Simulation summary

formula; symmetry; case; functional; remark; binding energy of an extra germanium atom to the host lattice [eV]; ΔV on adding one Ge atom [Å3]
Sc4SiS3; No. 139; Ge_i center; r2SCAN meta-GGA; with one S atom pushed out of its site; -4.23; 32.9